m-hafnium(IV) oxide, Ni interstitial defect, charge-state-specific ground-state geometry | DD-r2SCAN (remark: not checked against measurements) | charge-state +1 relaxation volume, Fermi level pinned to the valence band edge: 6.1 Å^3 | defect relaxation volume in charge state +1 at EF = E_CBM: 7.3 Å^3